{"formula": "Al3InAs4", "sg": "P-43m", "xc": "LDA", "calculated band gap [eV]": 1.4}